PBEsol on rescaled r²SCAN geometries predicts that the I(i) defect in metallic rhodium [Fm-3m, No. 225] (I2 partial pressure of 1 bar, provided no compound precipitates) (remark: not checked against measurements; the small cell strains the interstitial, raising its energy) has a log10 of the solubility in I atoms per host atom (100 °C) of -121.5, a log10 of the solubility in I atoms per host atom (400 °C) of -69.4 and a log10 of the solubility in I atoms per host atom (800 °C) of -45.1. r²SCAN with HSE06 band edges predicts that Ge on Ga's site in beta-Ga2O3 [C2/m] (on the 4i site with 4 O neighbours at a mean 1.85 Å, with the pure elements as reservoirs) (remark: not checked against measurements) has a formation energy with Fermi level in mid gap of 0.10 eV and a most stable charge with Fermi level in mid gap of 1 e.